Task: estimate the r2SCAN+SOC result for tetragonal Ta4WRu(110) surface [P4/mmm] (6.8 Å thin film).
Answer: density of states within about 0.2 eV of the Fermi level 0.990 states/eV per atom

Task: estimate the HISS result for cubic Ca3Ni4Si4 [I-43m] (remark: doubtful: the average over energy may be far from the value at the Fermi level itself, and can even change the other way).
Answer: density of states within about 0.4 eV of the Fermi level 0.397 states/eV per atom

Q: What does PBEsol give for Co-site Ru in a sheet of cobalt dioxide (CoO2) (1 out of 12) (remark: doubtful)?
A: The density of states within about 0.4 eV of the Fermi level is 0.774 states/eV per atom, the spin polarisation near the Fermi level is -48.67 %, the net spin moment of the cell is 6.944 μB and the largest spin moment on one atom is 1.201 μB.

Task: estimate the HSE06 result for a slab model of the (10-10) surface of Hf6AgSb2 (~13 Å thick, indexed on the ordered crystal's axes, outermost Hf replaced by Ti).
Answer: magnetic moment 0.32 μB/atom

Q: What does optB86b-vdW give for Fe-site Ga (next to 8 Fe) in D03-ordered triiron aluminide (doped with 16.7% gallium)?
A: The density of states within about 0.4 eV of the Fermi level is 1.061 states/eV per atom, the spin polarisation near the Fermi level is 5.26 %, the net spin moment of the cell is 2.515 μB and the largest spin moment on one atom is 1.999 μB.

Q: What does HSE06 give for Zn-site Ga in tetragonal ordered Cd0.5Zn0.5O [I-42d] (1 out of 8)?
A: The computed widest gap near the Fermi level is 1.248 eV and the computed gap between filled and empty levels is 0.000 eV.

Q: What does LDA give for monoclinic MnAsSe(001) surface [P21/c] (8.0 Å thin film)?
A: The magnetic moment is 0.36 μB/atom.

Task: estimate the PET-OMAD-S (machine-learned potential) result for monoclinic Cu4ZnHgGe2S2Se6 [Cm].
Answer: formation energy -0.31 eV/atom

Task: estimate the HSE06 result for Sn-site In in triclinic SnSiTe3 [P-1] (1 out of 6).
Answer: computed gap between filled and empty levels 0.000 eV

Task: estimate the r2SCAN result for a slab model of the (110) surface of strontium pyrovanadate (Sr2V2O7) (~12 Å thick, indexed on the ordered crystal's axes, outermost O replaced by S).
Answer: electron affinity 4.03 eV

Q: What does PBEsol give for a neutral Zn vacancy in BaCa2ZnSe4 [Cmcm] (32-atom cell, from the pure elements)?
A: The formation energy is 3.04 eV.

Task: estimate the r2SCAN+rVV10 result for Rh-site Ir in a sheet of RhSbS3 (1 out of 8).
Answer: electron affinity 4.76 eV

Task: estimate the SOGGA result for S-site I (site 3 of 3) in orthorhombic copper zinc tin sulfide (Cu2ZnSnS4) [Pmn21] (1 out of 16) (remark: doubtful).
Answer: net spin moment of the cell 0.002 μB and largest spin moment on one atom 0.000 μB

Q: What does HSE06 give for tetragonal ordered Mg0.8Zn0.2Se(100) surface [I-4m2] (8.3 Å thin film)?
A: The surface energy is 0.45 J/m2.

Task: estimate the r2SCAN result for N-site O in hexagonal tricobalt nitride (1 out of 6).
Answer: density of states within about 0.4 eV of the Fermi level 0.900 states/eV per atom, spin polarisation near the Fermi level -61.83 %, net spin moment of the cell 27.82 μB and largest spin moment on one atom 2.014 μB

Q: What does r2SCAN give for the (101) surface of ThCr2Si2-type RbCo2Se2 [I4/mmm] (11.0 Å film)?
A: The density of states within about 0.2 eV of the Fermi level is 0.218 states/eV per atom, the spin polarisation near the Fermi level is -36.02 % and the largest spin moment on one atom is 2.211 μB.